Simulation summary

CsGaSe2 [C2/c] by r2SCAN+D3(BJ) (remark: doubtful) => electron effective mass 0.69 m_e
trigonal Sn3S5Te [P31m] by mTASK => electron effective mass 0.46 m_e
monoclinic Rb2AgTlI4 [P2/m] by DFT-LDA => electron effective mass 0.34 m_e
tetragonal Fr2AgYBr2Cl4 [I4/mmm] by r2SCAN meta-GGA => electron effective mass 0.36 m_e
monoclinic BaBi2S2O4 [C2] by GGA-PBEsol => electron effective mass 0.30 m_e
CsClF [I4/mmm] by SG4 => electron effective mass 2.22 m_e
orthorhombic Sr3CaSe4 [Cmmm] by GGA-PBEsol (remark: doubtful) => electron effective mass 0.37 m_e
monoclinic ScNbO4 [C2/c] by HSE06 hybrid DFT => electron effective mass 1.51 m_e